{"formula": "Al2SeS", "sg": "P-6m2, #187", "case": "on the lattice of Ga2SeS", "xc": "PBE+D3(BJ)", "ε_s": 8.6}
{"formula": "rubidium silver oxide (RbAgO)", "sg": "P4/nmm, #129", "xc": "PBE+D3(BJ)", "remark": "doubtful: it includes the strain energy of another functional's geometry", "enthalpy of formation [eV atom⁻¹]": -0.26}